Computed values

Co₂NiCu₂ (P3m1, trigonal), -0.75% [0001] uniaxial strain
functional: DFT (PBEsol)
remark: doubtful
mean density of states in a window of roughly ±0.2 eV centred on EF: 0.838 states/eV per atom
degree of spin polarisation around EF: -60.01 %
strain-induced change in total energy: 0.582 meV/atom

Sn₂SeTe (P4mm, tetragonal)
functional: DFT-LDA
mean density of states in a window of roughly ±0.2 eV centred on EF: 0.425 states/eV per atom
Fermi-surface average of vF: 6.840 10⁵ m/s

Pb₂HgSn₂Te₅ (P4mm, tetragonal), (001)-plane biaxial strain: +2%, cell clamped out of plane
functional: DFT-LDA
remark: doubtful: the k-mesh, or the interpolation on it, may be too coarse
mean density of states in a window of roughly ±0.2 eV centred on EF: 0.362 states/eV per atom

HfWFe2 (Pmmm), on the lattice of HfWRu2
functional: DFT (PBEsol)
mean density of states in a window of roughly ±0.2 eV centred on EF: 1.017 states/eV per atom
Fermi-surface average of vF: 2.651 10⁵ m/s
degree of spin polarisation around EF: 37.21 %
largest local magnetic moment (spin contribution): 1.369 μ_B

PtPd₂NiSi₄ (Pm, monoclinic), +2.25% [010] uniaxial strain, lateral dimensions fixed
functional: DFT (PBE)
mean density of states in a window of roughly ±0.2 eV centred on EF: 0.300 states/eV per atom
strain-induced change in total energy: 4.413 meV/atom
uniaxial stress σ (positive in tension): 4.421 GPa

NaGa₄ (I4/mmm, tetragonal), (001)-plane biaxial strain: -1.2%
functional: DFT (PBE)
mean density of states in a window of roughly ±0.2 eV centred on EF: 0.221 states/eV per atom
average of the two in-plane principal stresses (tension taken as positive): -1.035 GPa

hcp gold (P6₃/mmc, hexagonal)
functional: DFT (PBE)
remark: doubtful
mean density of states in a window of roughly ±0.2 eV centred on EF: 0.314 states/eV per atom
Fermi-surface average of vF: 12.45 10⁵ m/s
total energy with respect to the face-centered cubic phase: 13.64 meV/atom

FePtPdNi (Pmmm, orthorhombic), (001)-plane biaxial strain: -2.4%
functional: DFT (PBE)
mean density of states in a window of roughly ±0.2 eV centred on EF: 0.850 states/eV per atom
Fermi-surface average of vF: 3.014 10⁵ m/s
degree of spin polarisation around EF: -60.70 %
largest local magnetic moment (spin contribution): 3.146 μ_B
strain-induced change in total energy: 14.10 meV/atom
average of the two in-plane principal stresses (tension taken as positive): -7.075 GPa

ZrV₃N₄ (Pm-3m, cubic)
functional: DFT-LDA
mean density of states in a window of roughly ±0.2 eV centred on EF: 0.815 states/eV per atom

CePt₂Si₂ (P4/nmm, tetragonal)
functional: SCAN
mean density of states in a window of roughly ±0.2 eV centred on EF: 0.644 states/eV per atom

fluorite-type Al2Cu (Fm-3m), at 20 GPa
functional: r2SCAN meta-GGA
mean density of states in a window of roughly ±0.2 eV centred on EF: 0.250 states/eV per atom
Fermi-surface average of vF: 12.03 10⁵ m/s

dyscrasite (Ag₃Sb) (Pmm2, orthorhombic), (100)-plane biaxial strain: +1%
functional: PW91
mean density of states in a window of roughly ±0.2 eV centred on EF: 0.308 states/eV per atom